{"compound": "Ga3AlP4", "space_group": "P3m1", "system": "Ni substituting for Al (site 1 of 2), 1 in 6", "method": "LDA", "calculated widest gap near the Fermi level [eV]": 0.600, "calculated gap between filled and empty levels [eV]": 0.000}
{"compound": "AlB2-type chromium diboride", "space_group": "P6/mmm", "system": "Sc_Cr defect, 1-in-8 replacement", "method": "PBEsol", "remark": "doubtful", "density of states within about 0.4 eV of the Fermi level [states/eV per atom]": 0.606, "spin polarisation near the Fermi level [%]": 32.82, "net spin moment of the cell [μB]": 5.418, "largest spin moment on one atom [μB]": 1.046}
{"compound": "La3AuZn2", "space_group": "P4/mmm", "system": "(110) surface, 5.3 Å film", "method": "PBEsol", "density of states within about 0.2 eV of the Fermi level [states/eV per atom]": 1.541}
{"compound": "Hf3AuN", "space_group": "Pm-3m", "method": "PET-OMat-S (machine-learned potential)", "volume [Å³/atom]": 17.1}
{"compound": "H4MnPO5F", "space_group": "P-1", "system": "Cr_Mn defect, 1-in-4 replacement", "method": "MGGAC", "net spin moment of the cell [μB]": 18.98, "largest spin moment on one atom [μB]": 4.632}
{"compound": "Mo2CoAl9", "space_group": "P1", "method": "r2SCAN", "lattice constant a [Å]": 4.842, "lattice constant b [Å]": 4.842, "lattice constant c [Å]": 9.079}
{"compound": "Cs2MgI4", "space_group": "I4/mmm", "method": "vdW-DF2", "elastic constant C44 [GPa]": 2.33, "Poisson's ratio (Hill average)": 0.340, "longitudinal speed of sound in a polycrystal [km/s]": 2.267, "transverse speed of sound in a polycrystal [km/s]": 1.116, "elastic Debye temperature [K]": 101.8}
{"compound": "Mg2Rh", "space_group": "Cmcm", "system": "neutral v_Mg defect (12-fold site), Mg-rich case, periodic cell with 36 atoms", "method": "PBEsol", "formation energy [eV]": 0.79}